| crystal | space group | system | theory | result |
|---|---|---|---|---|
| P2Te3 | P-3m1, #164 | on the lattice of As2Te3 | r2SCAN+D3(BJ) | mean nearest-neighbour distance 2.799 Å; mean P-site bond distance (CN = 6) 2.838 Å |
| PtSSe | P3m1, #156 | +1% uniaxial strain along [11-20], other dimensions held | r2SCAN+D3(BJ) | mean nearest-neighbour distance 2.445 Å; distance from sulfur to the closest atom in its first coordination shell 2.407 Å; d_max from S to its first coordination shell 2.426 Å |
| 1T-PdSe2 | - | +3.6% shear strain between [0001] and [1-100] | DFT (r2SCAN) | mean nearest-neighbour distance 2.527 Å; distance from palladium to the closest atom in its first coordination shell 2.527 Å; d_max from Pd to its first coordination shell 2.528 Å |
| GeH2F2 | C2/m, #12 | - | r2SCAN+rVV10 | mean nearest-neighbour distance 1.657 Å; a-axis length 6.209 Å; b lattice parameter 3.570 Å |